Calculated properties

a-InZnO (In:Zn = 5:1), 60 In atoms, quenched sample no. 3, free of defects | HSE06 on r2SCAN geometries (remark: such values missed their lab check, which had only other elements; a learned potential made the glass) | mean absolute C_Q(¹¹⁵In) (all sites): 221 MHz | mean absolute ¹¹⁵In quadrupolar coupling constant C_Q over the 28 sites coordinated by 5 O atoms: 224 MHz | mean absolute ¹¹⁵In quadrupolar coupling constant C_Q over the 30 sites coordinated by 6 O atoms: 213 MHz
amorphous mixed oxide of indium, gallium and zinc in the atomic proportions 1:1:4, 12 In atoms, quenched sample no. 6, free of defects | HSE06 on r2SCAN geometries (remark: such values missed their lab check, which had only other elements; a learned potential made the glass) | mean absolute C_Q(¹¹⁵In) (all sites): 249 MHz | mean absolute ¹¹⁵In quadrupolar coupling constant C_Q over the 7 sites coordinated by 5 O atoms: 238 MHz | mean absolute ¹¹⁵In quadrupolar coupling constant C_Q over the 4 sites coordinated by 6 O atoms: 255 MHz
amorphous In-Zn oxide (In:Zn = 1:2), 24 In atoms, defect-free, quenched sample 6 | r2SCAN meta-GGA (remark: such values missed their lab check, which had only other elements; a learned potential made the glass) | mean absolute C_Q(¹¹⁵In) (all sites): 203 MHz | mean absolute ¹¹⁵In quadrupolar coupling constant C_Q over the 15 sites coordinated by 5 O atoms: 214 MHz | mean absolute ¹¹⁵In quadrupolar coupling constant C_Q over the 9 sites coordinated by 6 O atoms: 184 MHz
amorphous mixed oxide of indium, gallium and zinc in the atomic proportions 1:4:1, 12 In atoms, quenched sample no. 5, free of defects | r2SCAN meta-GGA (remark: such values missed their lab check, which had only other elements; a learned potential made the glass) | mean absolute C_Q(¹¹⁵In) (all sites): 226 MHz | mean absolute ¹¹⁵In quadrupolar coupling constant C_Q over the 7 sites coordinated by 5 O atoms: 254 MHz | mean absolute ¹¹⁵In quadrupolar coupling constant C_Q over the 4 sites coordinated by 6 O atoms: 187 MHz
amorphous mixed oxide of indium, gallium and zinc in the atomic proportions 1:3:2, 12 In atoms, quenched sample no. 6, free of defects | HSE06 on r2SCAN geometries (remark: such values missed their lab check, which had only other elements; a learned potential made the glass) | mean absolute C_Q(¹¹⁵In) (all sites): 223 MHz | mean absolute ¹¹⁵In quadrupolar coupling constant C_Q over the 6 sites coordinated by 5 O atoms: 270 MHz | mean absolute ¹¹⁵In quadrupolar coupling constant C_Q over the 6 sites coordinated by 6 O atoms: 177 MHz
amorphous mixed oxide of indium, gallium and zinc in the atomic proportions 2:3:1, 24 In atoms, quenched sample no. 6, free of defects | r2SCAN meta-GGA (remark: such values missed their lab check, which had only other elements; a learned potential made the glass) | mean absolute C_Q(¹¹⁵In) (all sites): 220 MHz | mean absolute ¹¹⁵In quadrupolar coupling constant C_Q over the 10 sites coordinated by 5 O atoms: 257 MHz | mean absolute ¹¹⁵In quadrupolar coupling constant C_Q over the 13 sites coordinated by 6 O atoms: 193 MHz